Crystal, System, Functional, Remark, Result
F at the coincidence interface of Ir(111) with Si-terminated 3C-SiC(111), "one solute atom per 0.77 nm², matched at 4:3 surface cells, rotated by 30°, SiC strained by 1.9% and 1.9%", r2SCAN meta-GGA, "not checked against measurements; an idealized interface, with no sites tried inside the SiC", segregation energy at the preferred site with respect to the substitutional position in bulk Ir (negative = exothermic) -2.62 eV
pristine p(2×2)-reconstructed Si(100) with buckled dimers, "surface Si atom (bonded to 3 Si, and to Zr of the adsorbate; 0.1 Å below the adsorbate-free surface's top heavy atom; one of 2 alike) beside intact adsorbed Zr(NMe2)4, adsorption density 0.85 nm⁻²", PBEsol ΔSCF on r2SCAN+rVV10 geometries, "its lab check passed, but had no case like this", Si 2p3/2 XPS binding energy referred to the vacuum level of the surface before adsorption and calibrated to a single measured peak 103.87 eV; binding energy offset of the silicon 2p3/2 photoemission peak from the substrate's own peak -0.47 eV
amorphous 1:3:2 indium-gallium-zinc oxide, "O atom (bonded to 2 Ga and 1 Zn at 1.85 to 2.04 Å) (the lower in coupling of 2 such), sample 7, generated by quenching, no defect introduced", LAK on r2SCAN geometries, such values missed their lab check; a learned potential made the glass, ¹⁷O quadrupolar coupling constant C_Q 3.84 MHz
reaction Rh(MeCp)* + O* → Rh* + cyclo[C(CH3)(O)CHCHCHCH]* on Rh(211), -, optB88-vdW//rev-vdW-DF2, "the same calculation in rev-vdW-DF2 missed its lab check; the saddle is only one stage's, and another may be higher; a much lower path may exist; DFT didn't follow the whole path", "E_TS − E_IS, with the reactants adsorbed separately as the initial state 2.11 eV"